Computed values

According to HSE06 on r2SCAN geometries, MgZnO2:W (space group Pmc2₁) with W substituting 6.25% of Zn, [W_Zn] = 1.3×10²¹ cm⁻³ (ordered alloy, periodic array of neutral dopants, at the undoped r2SCAN lattice, site symmetry 1, no spin-orbit coupling) (remark: not checked against measurements; another form is close in energy, and other methods may prefer it) has a computed mean energy of the second-lowest majority-spin impurity band in the gap (above the valence band edge) of 2.44 eV, a computed bottom of the second-lowest majority-spin impurity band in the gap (above the valence band edge) of 2.24 eV, a computed top of the second-lowest majority-spin impurity band in the gap (above the valence band edge) of 2.49 eV, a filling of the second-lowest majority-spin impurity band in the gap of 100 %, a share on W of the second-lowest majority-spin impurity band in the gap of 31 % and a share on W's neighbors of the second-lowest majority-spin impurity band in the gap of 21 %.